Simulation summary

[rev-vdW-DF2] O2* dissociation to 2 O* on Ru(0001) pre-covered with 11.8 O atoms/nm², 1.02 nm² cell: transition-state O–O bond length for the bond being broken = 1.70 Å, ν‡ (magnitude of the imaginary frequency, fixed slab) = 468 cm^-1, net Bader charge of the adsorbate at the transition state = -0.92 e, ΔE_ZPE‡ for the forward reaction = -0.03 eV